{"formula": "Pb2Se2VO8Cl", "sg": "P2_1", "case": "at 2 GPa", "xc": "GGA-PBE", "calculated minimum direct band gap [eV]": 1.333}
{"formula": "ordered Ge0.25Si0.75O2", "sg": "C2/m", "xc": "AM05", "calculated minimum direct band gap [eV]": 3.847}